First-principles data

HSE06-D3(BJ)//r²SCAN+rVV10 run on amorphous SiO2 with 4.1 OH/nm², methoxo(methyl)bis(methylcyclopentadienyl)hafnium adsorbed, in-plane cell area 1.45 nm² (remark: not checked against measurements; one patch of a glass that a learned potential made; the reference surface relaxed to a lower form; the slab has a lower form) finished: molecular adsorption energy (negative if bound) = -1.70 eV